First-principles data

compound  case  method  remark  ⁷¹Ga QCC (C_Q) [MHz]  quadrupolar asymmetry parameter ηQ
InGaZnO4 (amorphous, low density, 4.75 g/cm³)  Ga atom (bonded to 4 O at 1.83 to 1.90 Å), undefected host, quenched structure no. 4  r2SCAN  such values missed their lab check; a learned potential made the glass  19.4  0.51